First-principles data

InGaZnO4 (amorphous), O atom (of a hydroxyl; neighbours Ga at 2.01 Å (which has 5 O), In at 2.18 Å (4 O); H at 0.986 Å; 0.99 Å from the defect) at interstitial H (charge -1; as a hydroxyl; nearest metals Zn at 2.3 Å, Ga at 2.3 Å, In at 2.6 Å, Ga at 2.7 Å and Ga at 3.2 Å) by r2SCAN (remark: not checked against measurements; a learned potential made the glass; it may ionize in a larger cell; metals trap two of the electrons, and in HSE06 such forms are almost never as stable as charge +1; includes a lasting rearrangement of the glass; without the cell's charged background, about 0.2 eV higher per unit of positive charge; with the core hole its sign may differ) -> initial-state O 1s binding-energy shift (relative to its element's mean in the defect-free film) 0.43 eV, initial-state O 1s binding-energy shift (relative to the same atom without the defect) 0.44 eV